Simulation summary

Calculations on Ba3SrSc2Os2O12 (No. 224) with DFT (r2SCAN) yield a largest site-resolved magnetic moment of 1.30 μ_B, a saturation magnetic polarisation J_s of 0.00 T and an energy gain of the FM state over the most stable alternative spin configuration of -92 meV per magnetic atom. With DFT (r2SCAN), we obtain for ZrTi3CrMn3Fe4 (No. 6) a largest site-resolved magnetic moment of 2.69 μ_B, a saturation magnetic polarisation J_s of 0.73 T and a modulus of the electron spin polarization P(E_F) of 15 %.